Ba$_2$Ag$_3$ZnSn$_4$ (P-4m2) by r2SCAN meta-GGA → resistivity times mean free path along worst axis 38.6 ×10⁻¹⁶ Ω m²
HfMn6Co6 (Immm) by r2SCAN meta-GGA → electrons per atom (filled shells, Hf 5d) 3.2, band centre from the Fermi level (filled shells, Hf 5d) -2.36 eV, electrons per atom (filled shells, Mn 3d) 5.7, band centre from the Fermi level (filled shells, Mn 3d) -2.30 eV, electrons per atom (filled shells, Co 3d) 7.8, band centre from the Fermi level (filled shells, Co 3d) -2.59 eV